P at the Σ11 (332)[1-10] symmetric tilt grain boundary in bcc Mo, substituting on the most open Mo site, one solute atom per 0.93 nm²; r²SCAN (remark: this method missed its lab check); segregation energy from a substitutional site in bulk Mo (negative if bound): -0.35 eV